[GW (G₀W₀@PBE)] ordered AlP0.25As0.75 (space group Amm2, orthorhombic): computed E_gap = 1.9 eV